crystal	symmetry	case	functional	remark	result
tetragonal Ga7N2P5	I-4m2, #119	uniaxial strain ∥ [001]: +0.75%	DFT (r2SCAN)	-	hole conductivity effective mass (directional harmonic mean) 0.224 m_0; ΔE vs. the undeformed cell 0.346 meV atom⁻¹; tension-positive uniaxial stress 0.896 GPa
BaBi2S4	Cmcm	on the lattice of SrBi2S4	hybrid DFT (HSE06)	doubtful	imaginary refractive index (589 nm) 0.112
HfCuPb	Pnma	+1% biaxial strain in the (100) plane	WC	-	D(E) averaged from about 0.4 eV below to about 0.4 eV above E_F 0.533 states/eV per atom
hexagonal Ni7Ag2	P-62m, #189	-	PBEsol+DMFT	-	calculated band gap 0.00 eV
tetragonal Ta2In3	P4/m, #83	-	DFT-PBEsol	-	calculated band gap 0.00 eV
AgAu5P	P4/mmm	on the lattice of MgAu5P	DFT-PBEsol	-	bulk modulus K 138 GPa
trigonal CoCu3Al6	P3m1, #156	-1.5% uniaxial deformation along [1-100], cell otherwise fixed	DFT (r2SCAN)	-	D(E) averaged from about 0.2 eV below to about 0.2 eV above E_F 0.173 states/eV per atom; ΔE vs. the undeformed cell 2.581 meV atom⁻¹; tension-positive uniaxial stress -3.839 GPa
Sc2Al3InN6	P1	-	PET-OMAD-S (machine-learned potential)	-	mean atomic volume 12.4 A^3/atom